Calculated properties

We ran r2SCAN molecular dynamics on the recoil ejection of SiBr from the surface of p(2×2)-reconstructed Si(100) slab (initially adsorbate-free, tilted dimers) with HBr added at an areal density of 1.7 nm⁻² (single trajectory, recoil energy 18.89 eV, whole SiBr group kicked along the outward surface normal, 3 Si–Si bonds to the surface, group's Si atom 2.08 Å below the topmost atom, 1.18 nm² cell, 0 K) and found that its mag. moment on the SiBr (atomic spheres, 9.06 fs) is 0.00 Bohr magnetons, its mag. moment on the SiBr (atomic spheres, 18.48 fs) is 0.00 Bohr magnetons, its mag. moment on the SiBr (atomic spheres, 28.14 fs) is 0.00 Bohr magnetons, its mag. moment on the SiBr (atomic spheres, 38.13 fs) is 0.00 Bohr magnetons, its mag. moment on the SiBr (atomic spheres, 50.23 fs) is 0.00 Bohr magnetons and its mag. moment on the SiBr (atomic spheres, 61.07 fs) is 0.00 Bohr magnetons.